First-principles data

We ran PET-MAD-S 1.6 (machine-learned potential) on Cd4PbS5 (No. 44) and found that its formation energy is -0.74 eV per atom.